First-principles data

compound & case & method & remark & result \\
\hline
F_O in low-density a-InGaZnO$_{4}$ (5.24 g/cm³) & average over sites, Fermi energy at the conduction band bottom, with respect to ½F$_{2}$ and ½O$_{2}$ & hybrid DFT (HSE06) & a learned potential made the glass; not checked against measurements; some of its traps are shallow in r2SCAN, and may ionise in a larger cell & E$_{form}$, charge state -1 0.26 eV \\
SiF$_{3}$ on Mo(321) with 16.2 preadsorbed Si atoms per nm² & 1.11 nm² surface supercell & RPBE//rev-vdW-DF2 & the same calculation in rev-vdW-DF2 missed its lab check on clean surfaces & ΔE$_{f}$ (vs. HF(g), SiH$_{4}$(g), H$_{2}$(g)) -3.29 eV; change in adsorbate binding energy from the clean surface (positive = weakened, negative = strengthened) 0.92 eV \\
cyclo[C(CCH$_{3}$)CCHCHCH](ads) on NiSi(111), Ni/Si-terminated & - & rev-vdW-DF2 & this method missed its lab check & formation energy (reference species: CH$_{4}$(g), H$_{2}$(g)) 7.05 eV \\
CF$_{3}$ on the (111) surface of rhodium precovered with 4.0 CO species per nm² & 1.01 nm² surface supercell & r2SCAN+rVV10//rev-vdW-DF2 & the same calculation in rev-vdW-DF2 missed its lab check on clean surfaces; the slab's lower magnetic state isn't used & ΔE$_{f}$ (vs. HF(g), CH$_{4}$(g), H$_{2}$(g)) 2.10 eV; change in adsorbate binding energy from the clean surface (positive = weakened, negative = strengthened) 0.10 eV \\
CCHOH on Ru(0001) & - & r2SCAN+rVV10//rev-vdW-DF2 & the same calculation in rev-vdW-DF2 missed its lab check & ΔE$_{f}$ (vs. CH$_{4}$(g), H$_{2}$O(g), H$_{2}$(g)) 2.06 eV \\
F interstitial in an amorphous Ga-Zn mixed oxide (Ga:Zn = 2:1 by moles of metal) & fluoride site at q = -1, F–Ga bond lengths 1.84 and 2.22 Å, Fermi level at the CBM, referenced to ½F$_{2}$ & DD-PBE0 & a learned potential made the glass; not checked against measurements; one site in one model & E$_{form}$, charge state -1 -3.94 eV \\
CH2C adsorbed on Ir(211) & - & optB88-vdW//rev-vdW-DF2 & the same calculation in rev-vdW-DF2 missed its lab check & formation energy (reference species: CH$_{4}$(g), H$_{2}$(g)) 1.41 eV \\
MoCl(ads) on Si-terminated t-MoSi$_{2}$(112) with preadsorbed Si (7.3 nm⁻²) & 1.24 nm² surface supercell & r2SCAN+rVV10//rev-vdW-DF2 & the same calculation in rev-vdW-DF2 missed its lab check on clean surfaces; the surface itself rearranges; the layer rearranges into a higher form than its reference, and a lower one may exist; the search may have missed a lower arrangement of the layer & reaction energy of formation from solid molybdenum, gaseous HCl and gaseous H$_{2}$ -1.69 eV; change in adsorbate binding energy from the clean surface (positive = weakened, negative = strengthened) -0.09 eV \\
one added water molecule (whole or as two hydroxyls) in amorphous In-Ga-Zn oxide (In:Ga:Zn = 10:1:1) & at a site beside a void where it rests at charge 0 as two hydroxyls, with O bonded to In at 2.12 Å, In at 2.29 Å, In at 2.30 Å, and O bonded to In at 2.09 Å, In at 2.14 Å, Fermi level at the conduction band minimum, against water vapour & hybrid DFT (HSE06) & a learned potential made the glass; not checked against measurements, and a related check on crystals missed; without dispersion; one site in one model & E$_{form}$, charge state 0 -0.98 eV \\
Co(CH$_{2}$CCH$_{2}$)(CO) on Co(0001) & - & r2SCAN+rVV10//rev-vdW-DF2 & the same calculation in rev-vdW-DF2 missed its lab check & formation energy referenced to solid Co and gas-phase CH$_{4}$, H$_{2}$O and H$_{2}$ 5.13 eV \\
Cl dopant at the O site of amorphous In-Ga-O with cation ratio In:Ga = 1:5 & E$_{F}$ = E$_{C}$, relative to ½Cl$_{2}$ and ½O$_{2}$, O site with Ga neighbors at 1.89, 1.93, 2.06 and 2.28 Å in the pristine host & DD-PBE0 & a learned potential made the glass; not checked against measurements; one site in one model; includes a lasting rearrangement of the glass; a lower form of another sort isn't counted & E$_{form}$, charge state +1 2.42 eV \\